Calculated properties

half-Heusler CoTiSb in F-43m; SevenNet-0 (machine-learned potential); GH: 33.29 GPa; isotropic Young's modulus in the Voigt–Reuss–Hill (VRH) scheme: 90.90 GPa; c11: 165.8 GPa; c12: 85.55 GPa; c44: 29.39 GPa; Hill-averaged Poisson ratio: 0.365; vs measured: Young's modulus = 196 GPa (half-Heusler, polycrystal, spark plasma sintered, PEM)
PtPdSe2S2, 2D sheet, +2.25% uniaxial strain along the shortest lattice vector; DFT (PBEsol); lattice parameter along the a axis: 5.637 Å; length of lattice vector b: 5.613 Å; mean nearest-neighbour distance: 2.286 Å; geometric thickness (center to center of the outermost atoms): 1.595 Å; shortest bond length from Se to its first coordination sphere: 2.390 Å; maximum first-shell bond length around selenium: 2.423 Å
monoclinic NiCo6Ru in Pm, uniaxial strain ε = -0.75% along [001]; DFT (PBEsol); magnetic moment per atom: 1.24 μB per atom
rhombohedral ZnGaInO4 in R3m, uniaxial strain ε = -3% along [0001]; DFT (PBEsol) (remark: doubtful); hole conductivity effective mass (directional harmonic mean): 1.049 m0